1. SrZnCl4 [I41/a]: HSE theoretical band gap 5.98 eV
2. ScZnPO [R-3m, #166]: HSE theoretical band gap 1.43 eV
3. K3PtAuC4 [P63mc]: r²SCAN theoretical band gap 1.58 eV
4. CeMgAg2 [Fm-3m, #225]: GGA-PBE theoretical band gap 0.00 eV
5. Bi2Sn3I6 [P-3m1, #164]: r2SCAN+rVV10 theoretical band gap 0.45 eV
6. manganite (MnO(OH)): GGA-PBE theoretical band gap 1.17 eV
7. BiHgOBr [P4/nmm, #129]: HSE theoretical band gap 0.58 eV
8. Na5LiO2S [P4/mmm]: r2SCANh theoretical band gap 2.60 eV
9. Cs2Ti(TeO3)3 [P6_3/m, #176]: DD-r2SCANH with spin-orbit coupling theoretical band gap 5.36 eV
10. Ni3PdO4 [Pm-3m, #221]: r2SCAN+U theoretical band gap 0.67 eV
11. TmPtSb [F-43m, #216]: r²SCAN (remark: 4f levels left out) theoretical band gap 0.27 eV
12. half-Heusler ZrNiGe [F-43m]: GGA-PBE theoretical band gap 0.69 eV
13. GdAl2 [P6/mmm, #191]: GGA-PBE theoretical band gap 0.00 eV
14. Y2Tc3NiP4 [P-4m2, #115]: HSE theoretical band gap 0.00 eV
15. Cr2UWO8 [P2]: r²SCAN theoretical band gap 0.00 eV
16. CsNa2TaS4 [Ama2, #40]: HSE theoretical band gap 3.81 eV
17. Pb2RuI6 [P2_1/c, #14]: HSE theoretical band gap 2.17 eV
18. alpha-AlF3 [R-3c, #167]: DD-RSH-CAM theoretical band gap 15.49 eV [experimental value: band gap 11.0 eV (approximate value)]
19. RbMn2I5 [C2, #5]: HSE theoretical band gap 4.31 eV
20. NaPF6 [R-3, #148]: HSE theoretical band gap 9.85 eV
21. Cu3TaTe3S [R3m, #160]: HSE theoretical band gap 1.73 eV
22. RbBeAuS2 [Cccm, #66]: HSEsol theoretical band gap 1.88 eV
23. LiLu5Ti2O12 [P-1, #2]: r2SCANh theoretical band gap 4.58 eV
24. Mg3TeSe2 [P3m1, #156]: HSEsol theoretical band gap 2.44 eV
25. Cs2Rb2BiH [Cmc21]: HSE theoretical band gap 1.03 eV
26. Ba4OCl6 [P6_3mc, #186]: DD-r2SCANH with spin-orbit coupling theoretical band gap 7.59 eV
27. Cu2InAlS4 [I-42m, #121]: HSE theoretical band gap 1.79 eV
28. θ-Al2O3 [C2/m, #12]: HSE theoretical band gap 6.58 eV [experimental value: band gap 7.4 eV (θ)]
29. K2CuP [Cmcm, #63]: HSEsol theoretical band gap 1.84 eV
30. CsRbNa4O3 [I4mm]: HSE theoretical band gap 3.38 eV
31. KLi2P [Pmmn]: HSE theoretical band gap 1.69 eV
32. Pb2ReO4F3 [Cc]: HSE theoretical band gap 4.57 eV